DFT results

With r2SCAN+rVV10, we obtain for the reaction Si-N + HF → Si-F + H-N of one molecule with one Si-N bond in amorphous Si$_{40}$O$_{40}$N$_{18}$C$_{10}$H$_{14}$ cell representing SiOCN with 11 at.% H (at one 1.77 Å bond picked as typical, with the attacked Si bonded to 1 O, 2 N and 1 C, and the leaving N to 3 Si at angles of 107° and 122° to the bond, in the product) (remark: the glass is a bond-switching model; the molecule splits at another bond first; the attacked bond doesn't fully break) a Bader charge of the attacked Si of 3.08 e, a Bader charge of the leaving N of -2.00 e, a Bader charge of the molecule's F of -0.89 e and a Bader charge of the transferred H of 0.46 e.

With r2SCAN+rVV10, we obtain for the reaction Si-N + H2 → Si-H + H-N of one molecule with one Si-N bond in Si$_{44}$N$_{62}$H$_{26}$ supercell representing amorphous SiN:H with 20 at% H (at one 1.88 Å bond picked for a low transition state, with the attacked Si bonded to 4 N, and the leaving N to 3 Si at angles of 119° and 129° to the bond, before the molecule comes) (remark: the glass is a bond-switching model) a Bader charge of the attacked Si of 3.06 e and a Bader charge of the leaving N of -2.29 e.

Calculations on the reaction Si-O + HBr → Si-Br + H-O of one molecule with one Si-O bond in organosilicate glass (SiCOH) with one methyl group to each Si (modelled as Si22C22O33H66) (at one 1.63 Å bond picked as typical, with the attacked Si bonded to 3 O and 1 C, and the leaving O to 2 Si at an angle of 130° to the bond, with the molecule beside it, before it reacts) with r2SCAN+rVV10 (remark: the glass is a bond-switching model) yield a Bader charge of the attacked Si of 3.15 e, a Bader charge of the leaving O of -1.62 e, a Bader charge of the molecule's Br of -0.26 e and a Bader charge of the transferred H of 0.24 e.

Calculations on the reaction Si-C + HCl → Si-Cl + H-C of one molecule with one Si-C bond in a-SiCN:H (39 at.% H, Si$_{36}$N$_{22}$C$_{28}$H$_{54}$) (at one 1.85 Å bond picked as typical, with the attacked Si bonded to 1 H, 1 N and 2 C, and the leaving C to 1 H and 3 Si at angles of 106°, 110° and 116° to the bond, in the product) with r2SCAN+rVV10 (remark: the glass is a bond-switching model) yield a Bader charge of the attacked Si of 2.79 e, a Bader charge of the leaving C of -1.36 e, a Bader charge of the molecule's Cl of -0.77 e and a Bader charge of the transferred H of -0.09 e.

Calculations on the reaction Si-O + HF → Si-F + H-O of one molecule with one Si-O bond in organosilicate glass (SiCOH) with two methyl groups to three Si (modelled as Si27C18O45H54) (at one 1.64 Å bond picked for a low product, with the attacked Si bonded to 3 O and 1 C, and the leaving O to 2 Si at an angle of 134° to the bond, before the molecule comes) with r2SCAN+rVV10 (remark: the glass is a bond-switching model) yield a Bader charge of the attacked Si of 3.15 e and a Bader charge of the leaving O of -1.64 e.

With r2SCAN+rVV10, we obtain for the reaction Si-Si + HF → Si-F + H-Si of one molecule with one Si-Si bond in a-SiC:H (42 at.% H, Si$_{40}$C$_{44}$H$_{60}$) (at one 2.4 Å bond picked as typical, with the attacked Si bonded to 1 H, 1 C and 2 Si, and the leaving Si to 3 C and 1 Si at angles of 89°, 111° and 119° to the bond, in the product) (remark: the glass is a bond-switching model) a Bader charge of the attacked Si of 1.76 e, a Bader charge of the leaving Si of 2.74 e, a Bader charge of the molecule's F of -0.88 e and a Bader charge of the transferred H of -0.69 e.

With r2SCAN+rVV10, we obtain for the reaction Si-O + H2O → Si-OH + H-O of one molecule with one Si-O bond in ZrSiO$_{4}$ (amorphous) (at one 1.58 Å bond picked as typical, with the attacked Si bonded to 4 O, and the leaving O to 1 Si and 1 Zr at an angle of 140° to the bond, before the molecule comes) (remark: a learned potential made the glass) a Bader charge of the attacked Si of 3.24 e and a Bader charge of the leaving O of -1.46 e.

With r2SCAN+rVV10, we obtain for the reaction Si-C + H2O → Si-OH + H-C of one molecule with one Si-C bond in a-SiCN:H (21 at.% H, Si$_{46}$N$_{32}$C$_{26}$H$_{28}$) (at one 1.92 Å bond picked as typical, with the attacked Si bonded to 1 H, 1 N and 2 C, and the leaving C to 4 Si at angles of 97°, 111° and 119° to the bond, at the transition state) (remark: the glass is a bond-switching model) a Bader charge of the attacked Si of 2.90 e, a Bader charge of the leaving C of -2.52 e, a Bader charge of the molecule's O of -1.37 e and a Bader charge of the transferred H of 0.46 e.

With r2SCAN+rVV10, we obtain for the reaction Si-O + H2O → Si-OH + H-O of one molecule with one Si-O bond in SiO$_{2}$ (amorphous) (at one 1.65 Å bond picked for a low product, with the attacked Si bonded to 4 O, and the leaving O to 2 Si at an angle of 157° to the bond, at the transition state) (remark: a learned potential made the glass) a Bader charge of the attacked Si of 3.26 e, a Bader charge of the leaving O of -1.56 e, a Bader charge of the molecule's O of -1.44 e and a Bader charge of the transferred H of 0.69 e.

With r2SCAN+rVV10, we obtain for the reaction Si-OH + H2 → Si-H + H2O of one molecule with one Si-OH bond in a-SiO$_{2}$ with OH:Si = 1:6 (Si$_{36}$O$_{75}$H$_{6}$ cell) (at one 1.6 Å bond picked for a low product, with the attacked Si bonded to 4 O, and the leaving O to 1 H and 1 Si at an angle of 118° to the bond, before the molecule comes) (remark: the glass is a bond-switching model) a Bader charge of the attacked Si of 3.27 e and a Bader charge of the leaving O of -1.48 e.

Calculations on the reaction Si-F + HBr → Si-Br + HF of one molecule with one Si-F bond in fluorinated silica glass (SiOF) at 7 at.% F (simulated as Si$_{36}$F$_{8}$O$_{68}$) (at one 1.58 Å bond picked as typical, with the attacked Si bonded to F at 1.58, O at 1.60, O at 1.62 and O at 1.62 Å, and the leaving F to 1 Si, with the molecule beside it, before it reacts) with r2SCAN+rVV10 (remark: the glass is a bond-switching model) yield a Bader charge of the attacked Si of 3.28 e, a Bader charge of the leaving F of -0.85 e, a Bader charge of the molecule's Br of -0.12 e and a Bader charge of the transferred H of 0.15 e.

Calculations on the reaction Si-O + HCl → Si-Cl + H-O of one molecule with one Si-O bond in phosphosilicate glass with one P to eight Si (modelled as Si32P4O74) (at one 1.63 Å bond picked for a low transition state, with the attacked Si bonded to 4 O, and the leaving O to 2 Si at an angle of 127° to the bond, before the molecule comes) with r2SCAN+rVV10 (remark: the glass is a bond-switching model) yield a Bader charge of the attacked Si of 3.27 e and a Bader charge of the leaving O of -1.62 e.